methylated a-SiO2 (SiOCH model) with 2.8 Si-CH3 and 1.4 OH per nm², tris(acetylacetonato)ruthenium adsorbed on a full inhibitor layer of acetic acid (bound by AcOH + OH* → C2H3O2* + H2O; 0.7 per nm²), 1.45 nm² slab cell, gas phase at 10 Pa by transition-state theory on optB88-vdW//r2SCAN+rVV10 (remark: not checked against measurements; crowded by its periodic images; one patch of a glass that a learned potential made; the slab may have a lower form; with estimated vibrations) → base-10 logarithm of the equilibrium fractional coverage of the intact adsorbate at 250 °C, without reactions -2.5
CH3CH(CH3)NC(CH2)NCH(CH3)CH3 adsorbed on NiSi(111) exposing both Ni and Si atoms by rev-vdW-DF2 → shortest C–Si bond length between adsorbate and surface 2.22 angstrom, shortest N–Si bond length between adsorbate and surface 1.82 angstrom, shortest N–Ni bond length between adsorbate and surface 2.23 angstrom, d_max(C-C) within the adsorbate 1.53 angstrom, largest C-N bond length inside the adsorbate 1.50 angstrom
anion dissociation (IrCl(PF3)⁻ → Ir(PF3) + Cl⁻, gas phase) by ωB97M-V//ωB97X-D3(BJ) (remark: not checked against measurements) → energy change on dissociation at 0 K 3.19 eV
interstitial O2 molecule in amorphous In-Ga-Zn oxide (In:Ga:Zn = 2:3:1), charge -1, as a superoxide ion, with O bonded to Ga at 2.14 Å, In at 2.53 Å, In at 2.55 Å, and O bonded to In at 2.35 Å, In at 2.62 Å by r²SCAN (remark: a learned potential made the glass) → internuclear separation of the bonded O–O pair 1.345 angstrom, largest harmonic vibrational wavenumber with only the defect atoms free to move 1092 cm⁻¹, mean atoms-in-molecules (AIM) charge of that oxygen -0.45 e
aluminum nitride (AlN), nearest-neighbor H_i–N_i pair, charge-state-specific ground-state geometry by r²SCAN (remark: not checked against measurements) → (+1/0) level relative to the valence band maximum 1.36 eV, ∂(ε(+1/0) − E_VBM)/∂P -7 meV/GPa, rate of change with pressure of EC − ET for the (+1/0) level 50 meV/GPa
first transition state in the aqueous cleavage of the Si-O bond of Si(CH3)2F-OSiH3 (a cluster model of a low-k organosilicate) by OH⁻, 3 further explicit waters, etchant at 1 mol/L, associative path; at this point: Si-O forms by ωB97M-V/SMD//B3LYP-D4 → Si(central)–O(leaving) Wiberg index 0.74, intrinsic atomic orbital partial charge on the central silicon atom 1.77 e, IAO charge on the leaving O -1.01 e, Wiberg bond index (WBI) for the incipient Si–O bond 0.06
CH3NC(CH3)NC adsorbed on CoSi(100) exposing both Co and Si atoms by rev-vdW-DF2 → net adsorbate charge (Bader partitioning of the electron density) -0.29 e, adsorption-induced work function change at a coverage of one adsorbate per 1.17 nm² -0.96 eV, upper end of the adsorbate's harmonic vibrational spectrum 3065 cm⁻¹
aqueous conversion of [Sn(C3H2O4)(OH)2(H2O)2] (octahedral, singlet, ligand bound by 2 carboxyl O) to [Sn(C3H3O4)(OH)3(H2O)2] (octahedral, singlet, ligand bound by 1 carboxyl O, protonated at carboxyl O), balanced by liquid water; ligand, in any protonation state: malonate by PBE0-D3(BJ)/SMD//B3LYP-D4 with no outer waters (remark: not checked against measurements) → standard Gibbs energy change at 25 °C 13.0 kJ/mol
Ru(0001), with a quarter layer of O in hcp hollows (2×2), Cl atom (bonded to Zr) of intact adsorbed ZrCl4, coverage 0.99 per nm² by PBEsol ΔSCF on r2SCAN+rVV10 geometries (remark: its lab check passed, but had no case like this) → Cl 2p3/2 core-electron binding energy (CEBE) from EF on a scale anchored to one measured line 198.45 eV
monoclinic (P21/c) ZrO2 with Se on 6.25% of the anion sites, fully relaxed Zr32O60Se4 supercell by r2SCAN+rVV10 → crystallographic density 6.027 g cm⁻³, effective polar phonon frequency 315 cm⁻¹
low-density non-crystalline InGaZnO4 (mass density 5.53 g/cm³), O atom (bonded to 3 In and 1 Ga; 3.08 Å from the defect) at interstitial H (charge -1; as a hydroxyl; nearest metals Zn at 2.4 Å, Zn at 2.4 Å, Ga at 2.5 Å, In at 2.9 Å and Ga at 2.9 Å) by HSE06 on r2SCAN geometries (remark: such values missed their lab check; a learned potential made the glass; metals trap two of the electrons, and in HSE06 such forms are almost never as stable as charge +1; includes a lasting rearrangement of the glass) → ¹⁷O quadrupole coupling C_Q (eQV_zz/h) -2.23 MHz
2H-WSe2 (P63/mmc), Au on W's site by HSE06 → r_min(Au–Se), charge state q = +1 2.46 angstrom, gold displacement from the lattice site in the +1 charge state 0.55 angstrom, r_min(Au–Se), charge state q = 0 2.46 angstrom, gold displacement from the lattice site in the 0 charge state 0.59 angstrom, r_min(Au–Se), charge state q = -1 2.46 angstrom, gold displacement from the lattice site in the -1 charge state 0.61 angstrom
L12 Pt3In (Pm-3m), r2SCAN structure by GGA-PBEsol → Sharvin conductance per unit area through the (001) plane 0.785 ×10¹⁵ S/m², Sharvin conductance per unit area through the (110) plane 0.765 ×10¹⁵ S/m², Sharvin conductance per unit area through the (111) plane 0.778 ×10¹⁵ S/m²
amorphous Ga-Zn oxide (Ga:Zn = 2:1), O atom (neighbours Ga at 1.84 Å (which has 4 O), Ga at 1.87 Å (4 O), Ga at 2.13 Å (4 O); 4.8 Å from the defect) at an O vacancy holding one H (charge 0; as H on metal; the missing O was bonded to 3 Ga; nearest metals Ga at 1.5 Å, Ga at 2.0 Å, Ga at 2.7 Å, Zn at 2.8 Å and Zn at 3.4 Å) by HSE06 on r2SCAN geometries (remark: not checked against measurements; a learned potential made the glass; this form is never the stable one in HSE06) → ¹⁷O isotropic hfcc -160 MHz, principal value of A(¹⁷O) with the smallest magnitude -148 MHz, intermediate-magnitude ¹⁷O A-tensor principal component -148 MHz, principal value of A(¹⁷O) with the largest magnitude -185 MHz
Si (Fd-3m), [211] tensile deformation with full transverse and shear relaxation by GGA-PBEsol → tensile stress (true) at 1% extension 1.56 GPa, tensile stress (true) at 2.5% extension 3.88 GPa, tensile stress (true) at 5% extension 7.54 GPa, tensile stress (true) at 7.5% extension 11.0 GPa, tensile stress (true) at 10% extension 13.9 GPa, tensile stress (true) at 12.5% extension 16.5 GPa
Si0.5Ge0.5(100)-(2×1):H (one H per dimer atom), etch step (*Si)Si(OH)3 + H2O(g) + H2O(g) → *SiH + H2O(g) + Si(OH)4(g) (H2O breaking the last Si-Si back bond, with a second H2O as the proton's relay; once the site has reacted with 2 H2O), Si site with initial bond lengths Si–O 1.63, 1.64, 1.65 Å and Si–Si 2.36 Å, 2.36 Å bond cleaved, 1.22 nm² cell by rev-vdW-DF2//r2SCAN+rVV10 (remark: r2SCAN+rVV10 missed its lab check on barriers; one random arrangement of the alloy) → barrier height ΔE‡ above the adsorbed pre-reaction complex 1.04 eV, ETS (relative to separated reactants) 0.06 eV
rutile TiO2 (P4_2/mnm), Cr_i by r²SCAN (remark: a lower state may be missing) → Cr site-projected magnetic moment inside the PAW augmentation sphere, defect charge +2 2.24 Bohr magnetons
bond scission NH3(a) → NH2(a) + H(a) on Mo(110) with an ethylbenzene adlayer of 1.7 molecules/nm², 1.75 nm² cell, PhEt: ethylbenzene by harmonic transition-state theory on rev-vdW-DF2 (remark: this method missed its lab check on clean surfaces' barriers; the search may have missed a lower arrangement of the layer; any barrier to entering the layer is left out) → log10(sr) at 300 °C, with sr the reactive sticking coefficient without blocking by the layer -0.8
near-interface O vacancy in the nitrided SiO2/4H-SiC system on the polar (0001) and (000-1) faces, depth 4.6 Å in a-SiO2 from interface 1, Si-face 4H-SiC(0001)/nitrided SiO2, site bound to 2 Si by HSE06 (remark: one site in one model; one charge is only metastable; this method missed its lab check; includes rebonding) → optical transition level for charge +1 → 0 above EV of 4H-SiC 3.01 eV, E_relax after vertical transition (+1 → 0) 3.50 eV, 1D configuration coordinate offset ΔQ, charge states +1/0 12.2 amu^½ Å
Mn_Sc substitution at the Σ5 (310)[001] STGB in Cu3Au-type Al3Sc, solute coverage 1.89 atoms/nm² by LDA + Landauer transport (remark: the same calculation in r2SCAN missed its lab check on pure metals' clean boundaries; what a magnetic solute adds depends strongly on the functional; may not be converged) → spin-up RA product 4.31 fΩ m², AR_↓ 3.99 fΩ m²
adsorbate-free As-terminated Si(001) surface with 2×1 periodicity, reaction Al (adatom) + As (top layer) → Al (top layer) + As (adatom) (an adatom's exchange into the top layer), surface cell area 2.36 nm² by RPBE//r2SCAN+rVV10 (remark: not checked against measurements) → reaction energy, E(products) − E(reactants) 0.33 eV
a shorted capacitor of wurtzite AlN (0001) between SrO-ended SrIrO3(001) electrodes, 8 cation planes thick, cubic perovskite SrIrO3 strained to fit the film, abrupt single-domain model by r2SCAN+rVV10 (remark: not checked against measurements) → lower principal value of the electrode's lattice-mismatch strain when fitted to the film (positive if stretched) -4.1 %, algebraically larger principal strain of the electrode made commensurate with the film (compression negative) -0.3 %
CH3C(O)CHCCH2* → CH3CO* + CH2CCH* on Si-terminated IrSi(011) (b < a < c) by harmonic transition-state theory on r2SCAN+rVV10//rev-vdW-DF2 (remark: the same calculation in rev-vdW-DF2 missed its lab check on barriers) → log10 of the forward rate constant in s⁻¹ at 200 °C 5.6, log10 of the forward rate constant in s⁻¹ at 300 °C 6.7, log10 of the forward rate constant in s⁻¹ at 400 °C 7.5, log10(k_rev/s⁻¹) at 300 °C, per site at unit coverages 5.8, log10 of the reactive sticking coefficient at 300 °C 0.0
reaction Ni(CH3CH(CH2)CH3)Cl* → Ni(CH3C(CH2)CH3)Cl* + H* on Al/Ni-terminated NiAl(110) by r2SCAN+rVV10//rev-vdW-DF2 (remark: this method puts whole depositions too far uphill) → ΔEr (each adsorbed species calculated separately) -0.42 eV